PBEsol run on cubic PuSn3 [Pm-3m, no. 221] (remark: not the ground state) finished: total magnetic moment per atom = 1.36 μB per atom